Calculated properties

Calculations on Ga replacing Au (GaAu) (11-fold site) in Sn2Zn3Au2 (P6_3/mmc) (1 in every 12 substituted) with DFT-PBEsol (remark: doubtful) yield a substitution energy E_sub of 0.91 eV.
Calculations on Ca2ZnCdAs2 (P2/m) with DFT (r2SCAN) yield a formation energy per atom of -0.86 eV atom⁻¹.
With PET-OMat-S+D3(BJ) (machine-learned potential), we obtain for VK2Cl3F (Immm) (remark: not the ground state; without LO-TO splitting) a maximum zone-center phonon frequency (no LO-TO splitting) of 452 cm-1.
With hybrid DFT (HSE06), we obtain for Hg substituting for Cd in Cd3Zn4Se7 (R3) (1 in 6) a substitution energy E_sub of 0.91 eV.
With DFT (r2SCAN), we obtain for the (10-10) surface of Zr3O (R-3c) (4.8 Å film) an avg. NN distance r_NN of 2.164 Å, a slab thickness between the outermost nuclei of 3.151 Å and a separation of the closest pair of atoms of 2.066 Å.
Calculations on Bi replacing Zr (BiZr) in ordered Zr0.5Ti0.5Te2 (P2/m) (1 in every 4 substituted) with optB88-vdW yield a near-Fermi-level density of states (DOS, window half-width ≈ 0.4 eV) of 0.386 states/eV per atom.
With DFT (LDA), we obtain for the L10 IrV (101) surface (P4/mmm) (slab thickness = 8.7 Å) a near-Fermi-level density of states (DOS, window half-width ≈ 0.2 eV) of 0.974 states/eV per atom.
Calculations on the AlAuMgCa (001) surface (C2/m) (slab thickness = 7.6 Å) with hybrid DFT (HSE06) yield a calculated VBM–CBM gap of 0.00 eV.
Calculations on Cd substituting for Sn in Zr6AuSn (Pm-3) (1 in 4) with AM05 yield a near-Fermi-level density of states (DOS, window half-width ≈ 0.4 eV) of 0.916 states/eV per atom.
With SOGGA, we obtain for Nb substituting for Ta in Ba3Ta2O7 (I4/mmm) (1 in 4) (remark: doubtful: it includes the strain energy of another functional's geometry) a substitution energy E_sub of 0.01 eV.
Calculations on the Fe3As (10-10) surface (P6_3/mmc) (slab thickness = 8.7 Å) with hybrid DFT (HSE06) (remark: doubtful: it includes the strain energy of another functional's geometry) yield a surface energy of 0.63 J/m2.
With hybrid DFT (HSE06), we obtain for HfTi5V2N4 (Pm) a formation energy per atom of -1.27 eV atom⁻¹.
With hybrid DFT (HSE06), we obtain for Y substituting for Sc in LaScP (I4/mmm) (1 in 10) a near-Fermi-level density of states (DOS, window half-width ≈ 0.4 eV) of 0.848 states/eV per atom.
With DFT (r2SCAN), we obtain for CaAg6Ga4 (P-6m2) a near-Fermi-level density of states (DOS, window half-width ≈ 0.4 eV) of 0.343 states/eV per atom.
Calculations on a neutral Sn-on-S antisite (next to 4 Hg and 2 Sn) in Sn2HgS3 (I4/mmm) (30-atom cell, from the pure elements) with r2SCAN+SOC (remark: doubtful: it includes the strain energy of another functional's geometry) yield a formation energy of -0.23 eV.
Calculations on an atomically thin sheet of bismuth sulfobromide (P2_1/m) (1L) with TASK yield a valence band maximum below the vacuum level of 6.94 eV.